HSE predicts that Mg4SiGeO8 [I-4] (remark: doubtful: it includes the strain energy of another functional's geometry) has an energy of mixing from Mg2SiO4 and Mg2GeO4 in the I-42d structure of 4.252 meV/atom.